Calculated properties

We ran LAK ΔSCF on r²SCAN geometries on an O atom (neighbours Ga at 1.85 Å (which has 4 O), Ga at 1.90 Å (4 O), Ga at 1.98 Å (5 O)) in InGaZnO4 (amorphous, quench rate = 270 K/ps) (pristine structure from quench run 6) (remark: not checked against measurements; a learned potential made the glass) and found that its O 1s BE shift vs. mean O BE of the defect-free film is 0.33 eV.